{"formula": "tetragonal Au2MgCa", "sg": "P4/mmm, tetragonal", "case": "(110)-oriented surface, 7.2 Å thick layer", "xc": "r2SCAN", "surface energy [J/m²]": 0.74}
{"formula": "cubic BiIrSc", "sg": "F-43m, cubic", "case": "neutral antisite scandium on the iridium sublattice (ScIr), 24 atoms per supercell", "xc": "PBEsol", "density of states within about 0.4 eV of the Fermi level [states/eV per atom]": 0.724}